First-principles data

[r²SCAN+rVV10] monoclinic TiNb2TaC4 (No. 10): density of states within about 0.4 eV of the Fermi level = 0.321 states/eV per atom
[GGA-PBEsol] trigonal ordered Si0.5Ge0.25Sn0.25 (No. 156), neutral tin on the germanium site (Sn_Ge), 36 atoms/cell: density of states within about 0.4 eV of the Fermi level = 0.080 states/eV per atom
[LDA] monoclinic B3AlP2As2 (No. 8), (010) facet, d_slab = 8.5 Å (remark: doubtful: it includes the strain energy of another functional's geometry): surface energy = 1.2 J/m2
[GGA-PBEsol] CaCO, (100) slab, ca. 9 Å thick, outermost carbon exchanged for boron: mean distance to the nearest neighbour = 1.650 Å, height between the outermost atoms = 8.155 Å, distance from a replaced site to the nearest atom of the rest of the film = 1.266 Å
[GGA-PBE] LiMnO2 (P2/c), neutral Li interstitial, 32-atom cell, from the pure elements: formation energy = 0.3 eV
[LDA] rhombohedral GaBP2 (No. 160), (11-20) facet, d_slab = 3.5 Å: electron affinity = 4.4 eV
[GGA-PBEsol] Al2CTe (R3m), (11-20) surface, 9.1 Å film: surface energy = 0.5 J/m2
[HSEsol] monoclinic NaBiCl4 (No. 12), 2D sheet, 2L: electron affinity = 4.7 eV